Re₃Si₂Te₆ in P3̄1c, No. 163 by r2SCAN meta-GGA => computed band gap 0.0 eV
NbIr2 in Cmcm by LDA (VWN) => computed band gap 0.0 eV
FeO in I4/mmm, on the lattice of FeN by r2SCAN+SOC => computed band gap 0.0 eV
chromium cobalt germanide CrCo₂Ge in P4/mmm, No. 123, -0.8% biaxial strain in the (110) plane by r2SCAN meta-GGA => computed band gap 0.0 eV